First-principles data

Calculations on a neutral Sr-site vacancy in scheelite-type strontium tungsten oxide (at the Sr-rich extreme) with DFT (r2SCAN) yield a formation enthalpy of 11.91 eV.
With r²SCAN with HSE06 band edges, we obtain for I on Se's site in PdSe (space group P42/mbc) (site 16i at 0.11 0.82 0.22, in the growth that favours it most) (remark: further charges may be stable) a formation energy (E_F = E_g/2) of 1.04 eV.
With r²SCAN+rVV10, we obtain for the CsLuCdTe3(021) surface (space group Cmcm) (top layer a half layer of Lu, then Te) a surface energy γ of 0.53 J m⁻².
With hybrid DFT (HSE06), we obtain for Ge on Al's site next to O on N's site in wurtzite AlN (space group P63mc) a total magnetic moment in charge state +2 of 0 μ_B, a total magnetic moment in charge state 0 of 0 μ_B and a total magnetic moment in charge state -2 of 0 μ_B.
Calculations on a S-site vacancy in Sr3TeS2 (space group Immm) with hybrid DFT (HSE06) (remark: further charges may be stable) yield an ε(2+/+) − E_v of 1.15 eV, an E_c − ε(2+/+) of 1.49 eV, an ε(+/0) − E_v of 2.23 eV and an E_c − ε(+/0) of 0.42 eV.
Calculations on the LiLa4CuO8(010) surface (space group Cmmm) (top layer O, then O and 2 La) with DFT (r2SCAN) yield a surface energy γ of 1.14 J m⁻².
Calculations on the random-alloy phase of CuAl0.5Ga0.5S2 (space group I-42d) with hybrid DFT (HSE06) yield a calculated E_g^SOC of 2.55 eV and a calculated band-gap bowing of 0.39 eV.
Calculations on the Cu2SiSeS2(100) surface (space group Imm2) (top layer Cu2SiSeS2, then Cu2SiSeS2, from the bulk band edges) with hybrid DFT (HSE06) yield an electron affinity of 4.35 eV.
With hybrid DFT (HSE06), we obtain for the (110) surface of ZnTa2N4 (space group Fd-3m) (ending in half a plane of Ta over N, from the bulk band edges) an electron affinity of 3.32 eV.
Calculations on interstitial Hf in Tl2HfSe3 (space group P21/m) with r²SCAN+rVV10 with HSE06 band edges (remark: further charges may be stable) yield a PL band width W(300 K) for electron capture by the +3 state of 0.23 eV.
Calculations on a Se-site vacancy in stannite CuZn2GaSe4 with DD-RSH-CAM (remark: further charges may be stable) yield an ε(2+/0) − E_v of 1.00 eV, an E_c − ε(2+/0) of 1.43 eV, an ε(0/2−) − E_v of 2.40 eV and an E_c − ε(0/2−) of 0.03 eV.
Calculations on the β-iron tetraphosphide(010) surface (top layer FeP2, then 2 P, from the bulk band edges) with hybrid DFT (HSE06) yield an electron affinity of 3.94 eV.